Calculated properties

When MgGe₂O₅ (Cmcm) is calculated with r2SCAN+D3(BJ)-ATM, the heat of formation is -2.09 eV atom⁻¹. When MoBaSe₄ (I4₁/a) is calculated with r²SCAN, the heat of formation is -0.99 eV atom⁻¹. We ran LDA on CdTiN2 (R-3m) and found that its heat of formation is -1.08 eV atom⁻¹. We ran MS1 on MoAuZn (P4mm) and found that its heat of formation is 0.07 eV atom⁻¹. When ullmannite-type IrSbSe is calculated with MACE-MPA-0 (machine-learned potential), the heat of formation is -0.46 eV atom⁻¹. We ran r²SCAN on ZnGePAs (Cc) and found that its heat of formation is -0.26 eV atom⁻¹. When ordered Mg₀.₅Zn₀.₅S₀.₅Se₀.₂₅Te₀.₂₅ (Pm) is calculated with r²SCAN, the heat of formation is -1.13 eV atom⁻¹. When Ga₂InPSb₂ (Cm) is calculated with r²SCAN, the heat of formation is -0.26 eV atom⁻¹. We ran LDA on PdTi₆As₂ (P6̄2m) and found that its heat of formation is -0.72 eV atom⁻¹. We ran PET-OMAD-S (machine-learned potential) on AgMgSr (P4/nmm) and found that its heat of formation is -0.22 eV atom⁻¹. We ran rVV10 on ordered Zr₀.₅Ti₀.₅Se₃ (Pm) and found that its heat of formation is -0.90 eV atom⁻¹. We ran PBEsol on Mg₂SrAsP (P3m1) (3:3 superlattice) and found that its heat of formation is -0.96 eV atom⁻¹. We ran PBEsol on LaGeAl (P6̄m2) and found that its heat of formation is -0.73 eV atom⁻¹. When Cr₃VMo₂Nb₂C₄ (I4mm) is calculated with PBEsol, the heat of formation is -0.25 eV atom⁻¹. We ran rev-vdW-DF2 on Mg2Sc2Au3Zn (P-4m2) and found that its heat of formation is -0.67 eV atom⁻¹. When ordered HfTaSe₀.₇₅S₀.₂₅ (I4mm) is calculated with rev-vdW-DF2 (remark: doubtful: it includes the strain energy of another functional's geometry), the heat of formation is -0.83 eV atom⁻¹.